DFT results

At the r²SCAN+rVV10 level, trigonal TaNbCN in #156 (biaxial ε∥ = +2.4%, (0001) plane) shows a DOS within ~0.2 eV of EF of 0.590 states/eV per atom. According to rev-vdW-DF2, orthorhombic Ta2W2Mo in #42 (uniaxial strain ε = -1.6% along [001]) has a DOS within ~0.2 eV of EF of 0.558 states/eV per atom, a strain energy of 3.734 meV/atom and a stress along the uniaxial loading direction (positive for tension) of -4.467 GPa. According to LDA, Ag3Cu3Sn2 in Pmm2 (remark: doubtful: the k-mesh, or the interpolation on it, may be too coarse) has a DOS within ~0.2 eV of EF of 0.259 states/eV per atom. At the PBEsol level, orthorhombic Co3NiB2 in #42 (uniaxial strain ε = +1.5% along [010]) shows a DOS within ~0.2 eV of EF of 1.187 states/eV per atom, an electron spin polarization in an energy window around EF of -51.00 % and a maximum local spin moment of 0.877 μ_B. At the optB88-vdW level, trigonal HfTe2 in #164 shows a DOS within ~0.2 eV of EF of 0.240 states/eV per atom and a Fermi velocity averaged over the Fermi surface of 4.160 10⁵ m/s. At the TPSS level, trigonal WAlN2 in #156 shows a DOS within ~0.2 eV of EF of 0.676 states/eV per atom and a Fermi velocity averaged over the Fermi surface of 2.363 10⁵ m/s. At the TPSS level, GeScInSe4 in I-4m2 shows a DOS within ~0.2 eV of EF of 0.189 states/eV per atom. According to LDA, monoclinic NaLiPd6 in #12 has a DOS within ~0.2 eV of EF of 1.168 states/eV per atom. At the WC level, cubic KCuWCl6 in #216 (keeping the KNaWCl6 lattice) shows a DOS within ~0.2 eV of EF of 0.788 states/eV per atom. According to r²SCAN+rVV10, orthorhombic NbW3 in #40 has a DOS within ~0.2 eV of EF of 0.623 states/eV per atom. According to SCAN, NiAs-type ScTe (biaxial ε∥ = +3%, (0001) plane) has a DOS within ~0.2 eV of EF of 0.674 states/eV per atom. At the PBEsol level, CoNiGeSi in Pmc21 (+1.8% shear strain between [001] and [100]) shows a DOS within ~0.2 eV of EF of 0.349 states/eV per atom. According to r²SCAN, hexagonal Fe7Ru in #187 (at 4 GPa) (remark: doubtful) has a DOS within ~0.2 eV of EF of 1.057 states/eV per atom. At the r²SCAN level, TaNbMo2P4 in P3m1 shows a DOS within ~0.2 eV of EF of 0.435 states/eV per atom. At the TPSS level, monoclinic NbW2Mo in #10 shows a DOS within ~0.2 eV of EF of 0.418 states/eV per atom and a Fermi velocity averaged over the Fermi surface of 7.590 10⁵ m/s. According to r²SCAN, cubic MnRhNiSn in #216 (at 20 GPa) has a DOS within ~0.2 eV of EF of 0.629 states/eV per atom, a Fermi velocity averaged over the Fermi surface of 4.715 10⁵ m/s, an electron spin polarization in an energy window around EF of -39.67 % and a maximum local spin moment of 3.774 μ_B.